DFT results

Compound, Space group, System, Method, Mean atomic volume of the crystalline phase from first-principles MD at 1500 K [Å³ per atom]
Ti6Ge5, Ibam, "temperature: 1500, phases: crystal", DFT-r2SCAN, 16.78